Crystal, Symmetry, Theory, Refractive index at 589 nm (at 54° from c), Refractive index at 589 nm (at 26° from a), Refractive index at 589 nm (along b)
Pb₂Cd₃(SeO₃)₄I₂, P2/c, r²SCAN shifted to the HSE06 gap, 2.02, 2.13, 2.15